[r2SCAN] Sn4 Zr5 [P6_3/mcm], (0001) surface, slab: large: adsorption energy of F by r2SCAN = -2.726 eV
[r2SCAN] rock-salt ZrN [Fm-3m]: magnetic moment = 0.00 μB/atom